Calculated properties

DD-RSH-CAM predicts that substitutional fluorine on the selenium site (F(Se)) in monoclinic GaInCu2Te2Se2 [C2, no. 5] has a charge-state transition level (+/-) referenced to the VBM of 0.86 eV and a charge-state transition level (+/-) under the CBM of 0.43 eV.
r2SCAN+SOC predicts that hexagonal NiCaAs [P6_3/mmc, no. 194] has a magnetocrystalline anisotropy constant of -0.16 MJ/m³ and a MCA energy of -0.056 meV per magnetic atom.
DFT (r2SCAN) gives cubic InIrFeZr [F-43m, no. 216] an energy above hull (E_hull) of 132 meV atom⁻¹, an electronic DOS g(EF) of 0.35 per eV per atom and an unenhanced Sommerfeld coefficient γ of 3.28 mJ/(mol K²).
DFT (r2SCAN) gives 193Ir Mössbauer spectroscopy of cubic GaCuIrMn [F-43m, no. 216] a quadrupole splitting ΔEQ of Ir of 0.20 mm/s, an electric field gradient (EFG) Vzz at iridium nuclei of 1.32 ×10²¹ V/m² and a ηQ(Ir) of 0.00.
DFT (r2SCAN) predicts that the 99Ru Mössbauer spectrum of Ta2Ru3Sn [Pmmm] has a mean isomer shift δ with respect to metallic ruthenium of -0.21 mm/s.
r2SCAN with HSE06 band edges gives interstitial phosphorus (P(i)) in c-In2O3 (at the allowed chemical potentials that minimize its formation energy) an E_f(q = +2, EF = E_VBM) of -1.26 eV and an E_f(q = +1, EF = E_VBM) of 1.24 eV.
r2SCAN+SOC predicts that tetragonal Pd9Cr2Sc [P4/mmm, no. 123] has a Cr orbital moment for magnetization along the c axis of 0.013 μ_B and a local orbital moment on Cr for spin quantisation along the a axis of 0.011 μ_B.
DFT (r2SCAN) predicts that orthorhombic Fe2LaSiN [Cmcm, no. 63] has a ηQ(Fe) of 0.28.
r2SCAN+SOC predicts that electrons in Bi2Sn3Te2S4 [R-3m] (remark: The undoped crystal's own electrons and holes change the coefficient by 10 μV/K or more up to 10¹⁹ per cm³ at 300 K, up to 10¹⁹ at 600 K and up to 10²⁰ at 900 K, and the second set's often at heavier doping and lower temperature too. Those values, of which some even have their sign reversed, hang on the gap, and on giving electrons and holes the same relaxation time. r2SCAN usually makes a gap too narrow. HSE06 gives these bands a gap of 0.12 eV) has a maximum power factor divided by relaxation time at 300 K with a Seebeck coefficient magnitude of at least 100 μV/K of 1.8 ×10¹⁰ W/(m K² s) and a maximum power factor divided by relaxation time at 600 K with a Seebeck coefficient magnitude of at least 100 μV/K of 16 ×10¹⁰ W/(m K² s).
r2SCAN with HSE06 band edges predicts that substitutional potassium on the barium site (K(Ba)) in trigonal Pt2Ba5O9 [P321, no. 150] (Wyckoff 2d, x = 1/3, y = 2/3, z = 0.25, chemical potentials most favourable to this defect) (remark: further charges may be stable) has a formation energy (EF = Eg/2) of -0.99 eV.
r2SCAN+SOC predicts that tetragonal Pt12MnHf3 [P4/mmm, no. 123] has a Mn orbital moment for magnetization along the c axis of 0.028 μ_B and an orbital moment μL of Mn with magnetisation parallel to [110] of 0.026 μ_B.
r2SCAN+rVV10 gives triclinic AuLiI3 [P-1, no. 2] an electric field gradient (EFG) Vzz at gold nuclei of -32.3 ×10²¹ V/m² and a ηQ(Au) of 0.07.
G0W0 and the Wannier-Mott model, for the lowest exciton, which may be dark or indirect gives argyrodite-type Ag7AsS6 (structure from r2SCAN relaxation) (remark: with the binding by the Wannier–Mott model) a calculated optical band gap of 1.64 eV.
DFT (r2SCAN) predicts that 193Ir Mössbauer spectroscopy of tetragonal GaCrIr2 [I4/mmm, no. 139] has a quadrupole splitting ΔEQ of Ir of 2.76 mm/s, an electric field gradient (EFG) Vzz at iridium nuclei of 17.9 ×10²¹ V/m² and a ηQ(Ir) of 0.03.
r2SCAN+rVV10 gives Ca4MgN [Cmcm] an electric field gradient (EFG) Vzz at magnesium nuclei of 0.49 ×10²¹ V/m², a ηQ(Mg) of 0.33, a magnitude of the Mg quadrupole coupling constant of 2.34 MHz and a highest Mg NQR frequency of 0.687 MHz.
DFT (r2SCAN) gives rhombohedral GaZnPt2Sc4 [R-3m, no. 166] an electric field gradient (EFG) Vzz at platinum nuclei of -0.01 ×10²¹ V/m².